Simulation summary

[detailed balance with unit sticking on rev-vdW-DF2] HF adsorbate on Mo(110) (remark: this method missed its lab check on binding energies): log10 of the desorption rate constant in s⁻¹ (200 °C) = 10.9, log10 of the desorption rate constant in s⁻¹ (300 °C) = 11.4, log10 of the desorption rate constant in s⁻¹ (400 °C) = 11.7